| Crystal | Space group | System | Theory | Remark | Result |
|---|---|---|---|---|---|
| monoclinic zirconium oxide | P2_1/c, #14 | O vacancy defect adjacent to an interstitial H atom, charge -2, spin 1/2, on the O site with 4 Zr at a mean 2.21 Å, about C1 symmetry, nucleus: Zr with 6 O at 2.11 to 2.29 Å, with the most spin | PBEsol on HSE06 geometries | not checked against measurements | quadrupole interaction constant eQV_zz/h for zirconium-91 -28.9 MHz |
| hafnium zirconate | Pc, #7 | N substitutional on O, polar orthorhombic phase, Hf and Zr in alternate (001) planes, charge 0, spin 1/2, on the O site with 2 Hf and 1 Zr at a mean 2.11 Å, about C1 symmetry, nucleus: Zr with 6 O at 2.04 to 2.29 Å and 1 N at 2.20 Å, 2.2 Å from the atom with the most spin | PBEsol on HSE06 geometries | this charge is never the stable one | quadrupole interaction constant eQV_zz/h for zirconium-91 14.7 MHz; net unpaired spin inside the atomic Voronoi polyhedron -0.005 electrons |